Compound  Space group  Functional  Result  lab value
Cr$_{3}$GaC  #221  r2SCAN meta-GGA  density 6.39 g/cm³; energy above competing phases 81 meV/atom; cohesive energy 4.19 eV/atom; states at Fermi level 0.41 per eV per atom  -
Ni5F12  P312  r2SCAN+U  density 4.72 g/cm³; energy above competing phases 31 meV/atom  -
AuPb$_{2}$  #140  r2SCAN meta-GGA  formation energy -0.1 eV per atom  formation enthalpy -1.5 kcal/mol (298 K)
V2MoO8  P1  HSE06 hybrid DFT  calculated band gap 3.4 eV  -